Computed values

formula & case & method & remark & result \\
\hline
substrate-free HfO$_2$ film with a thickness of 8 cation layers, cut parallel to the (110) plane of the polar Pca21 crystal & c as the polar axis, uptake of 3 HF per surface in a 36 Å² cell & one-shot HSE06 on r2SCAN+rVV10 orbitals and geometries & not checked against measurements & surface formation energy (mean of both faces, relative to the crystal and free HF at 0 K) -1.0 J m⁻²; energy with respect to the bulk monoclinic (P21/c) phase and isolated HF at 0 K -200.5 meV per cation; ΔE$_{bulk}$ of the parent phase relative to the m-phase (P21/c) 71.9 meV per cation; E$_{ads}$ per HF on the clean slab (negative if exothermic) -1.996 eV \\
free-standing (101) slab of tetragonal (P42/nmc) ZrO$_2$ with 5 cation layers & 3.6 × 3.6 × 5.2 Å cell setting, +3% equibiaxial strain, adsorbate-free & r2SCAN+rVV10 & not checked against measurements; it may have no barrier to the lower form; only metastable & surface formation energy (mean of both faces, relative to the equally strained crystal) 1.6 J m⁻²; total energy referenced to the zero-strain bulk monoclinic phase (space group P21/c) 579.2 meV per cation; ΔE above the lowest-energy configuration found for the same film 12 meV per cation; size of the vacuum-level shift from one face to the other 0.00 eV \\
substrate-free Hf$_{0.5}$Zr$_{0.5}$O$_2$ film with a thickness of 3 cation layers, cut parallel to the (001) plane of the polar Pca21 crystal & polar along c, Hf and Zr ordered in alternate layers, positive face with 2 adsorbed H$_2$O minus 1 H⁺, negative face with 2 adsorbed H$_2$O plus 1 H⁺, all per 26 Å² & r2SCAN on r2SCAN+rVV10 geometries & not checked against measurements & surface formation energy (mean of both faces, relative to the crystal and free H2O at 0 K) -0.2 J m⁻²; energy with respect to the bulk monoclinic (P21/c) phase and isolated H$_2$O at 0 K -68.2 meV per cation; ΔE$_{bulk}$ of the parent phase relative to the m-phase (P21/c) 55.3 meV per cation; E$_{ads}$(H$_2$O) per cell vs. the bare slab (negative = favourable) -8.331 eV \\